DFT results

SevenNet-0 (machine-learned potential) gives monoclinic RbAsS2 (space group Cc) (+1% equibiaxial strain in (010)) a V/N of 35 Å^3/atom.
DFT-LDA gives cubic PdIn2 (space group Fm-3m) a V/N of 21 Å^3/atom.
DFT (PBEsol) gives Zr3IrCuNiAl3 (space group P-6) a bulk modulus of 151 GPa.
MACE-MPA-0 (machine-learned potential) predicts that monoclinic K3RbIn2Sb2 (space group Pm) has a VRH shear modulus G of 7.82 GPa, a Young's modulus (Voigt–Reuss–Hill average) of 19.48 GPa, a Poisson's ratio (Voigt–Reuss–Hill average) of 0.246, a longitudinal acoustic velocity (polycrystalline average) of 2.531 km/s, a polycrystalline transverse sound velocity of 1.470 km/s and a Debye temperature Θ_D from the average sound velocity of 143.5 K.
PET-OMAD-S (machine-learned potential) gives Zr6Al3CN2 (space group C2/m) an E_f of -1.1 eV/atom.
SCAN+rVV10 gives InGaAs2 (space group I-42d) an E_f of -0.3 eV/atom.
DFT (PBEsol) gives Ag4Ta2AsPO12 (space group P1) a VRH shear modulus G of 23.09 GPa, a Young's modulus (Voigt–Reuss–Hill average) of 62.08 GPa, a largest normal-mode wavenumber at the simulation cell's Brillouin-zone center of 1025 cm^-1, a mixing energy relative to Ag2TaAsO6 and Ag2TaPO6 in the P-1 structure of 2.508 meV atom⁻¹, a Poisson's ratio (Voigt–Reuss–Hill average) of 0.344 and a longitudinal acoustic velocity (polycrystalline average) of 3.873 km/s.
r2SCAN meta-GGA gives orthorhombic ordered Ga0.125Al0.875N (space group Cmmm) (+1% equibiaxial strain in (001)) (remark: without LO-TO splitting) a highest optical phonon frequency at Γ of 778 cm^-1.
r2SCAN meta-GGA predicts that CuAu-ordered CuInSe2 (-1.5% equibiaxial strain in (001)) has a relative change in the (001) interplanar spacing of 1.968 %.
r2SCAN meta-GGA predicts that Li6BiSb (space group P4/mmm) has a calculated band-gap energy of 0.8 eV.
HSE06 hybrid DFT predicts that La2PtCuC (space group P4/mmm) has a V/N of 22 Å^3/atom.
PET-MAD-S 1.6 (machine-learned potential) predicts that orthorhombic ordered NbAs0.25P0.75 (space group Pmm2) (-3% equibiaxial strain in (001)) (remark: without LO-TO splitting) has a highest optical phonon frequency at Γ of 388 cm^-1.
HSE06 hybrid DFT gives hexagonal SrPdMg (space group P-6m2) a calculated band-gap energy of 0.0 eV.
DSH predicts that InGaAl2N4 (space group P-42m) (+2% biaxial strain in the (001) plane) has a calculated E_g (direct) of 3.416 eV.
DFT (PBEsol) predicts that HfAg5 (space group P4/mmm) (+1% biaxial strain in the (001) plane) (remark: doubtful) has a strain-induced change in total energy of 1.111 meV atom⁻¹.
optPBE-vdW predicts that hexagonal KLuO2 (space group P63/mmc) has a lowest optical phonon frequency at Γ (imaginary shown as negative) of 40.19 cm^-1.
PET-OMat-S (machine-learned potential) gives monoclinic LuNbSe4 (space group C2/c) a V/N of 24 Å^3/atom.
r2SCAN meta-GGA predicts that tetragonal Y2AsN (space group P4/mmm) (remark: doubtful: the cell and its end members may not have kept one structure) has a mixing energy relative to YN and YAs in the Fm-3m structure of 477.6 meV atom⁻¹.
r2SCAN meta-GGA predicts that tetragonal Cs2K2OIBr (space group I4mm) (fixed Cs2Rb2OIBr cell) has a lowest optical phonon frequency at Γ (imaginary shown as negative) of 30.58 cm^-1, a relative permittivity ε_r (electronic contribution, averaged over directions) of 2.668 and a directionally averaged long-wavelength refractive index of 1.633.
PET-OMat-S (machine-learned potential) gives hexagonal Na2LiSb (space group P63/mmc) a bulk modulus of 22 GPa.
optB88-vdW gives rhombohedral Hf3Zr3AuSn (space group R3) a density of states within about 0.4 eV of the Fermi energy of 0.843 states/eV per atom.
r2SCAN+D3(BJ)-ATM predicts that 8H-SiC (space group P63mc) has a static dielectric constant κ of 10. When SiC (6H, P63mc) is measured, the static permittivity is 10 (300 K).
PBE0 gives HfZr2S2Se4 (space group P3m1) (+0.75% biaxial strain in the (0001) plane) a calculated band-gap energy of 1.7 eV.
LAK predicts that hexagonal IrZnGa (space group P-62m) (remark: doubtful: it includes the strain energy of another functional's geometry) has an E_f of -0.4 eV/atom.